LiMg2Ga [Fm-3m], (311) surface by DFT-r2SCAN → work function φ 2.95 eV
BaCuSiTe3 [Pc] by an optimally tuned hybrid (PBE-based, with a spin-orbit correction) → calculated difference between the minimum direct gap and the fundamental gap with the optimally tuned hybrid functional 0.12 eV
LaYMg6 [R-3m], (01-18) surface by DFT-r2SCAN → ΔE_ads of undissociated H2 at the r²SCAN level -0.25 eV
Bi3InS6 [R3m] by DFT-HSE06 → calculated VBM–CBM gap 1.45 eV
2H-copper aluminum oxide, (10-10) surface by HSE06, as a correction to r²SCAN → E_vac − E_C (HSE06) 2.51 eV, ionization energy of the lowest-energy surface (HSE06) 6.00 eV
LiBiGe3Te5 [R3m] by DFT-r2SCAN → magnetic moment 0.00 μB per atom
SrNiSn2 [Cmcm] by r²SCAN+rVV10 → ρ_calc 6.64 g/cm3, E_hull (compound itself excluded from the hull) -9 meV atom⁻¹, cohesive energy 3.99 eV/atom, density of states at the Fermi level 0.47 per eV per atom
TaPd3Pt4 [I4/mmm], (001) surface by the study of adsorption in the RPA (on RPBE's orbitals and structures) → RPA energy of atop CO relative to its most stable non-atop site 0.35 eV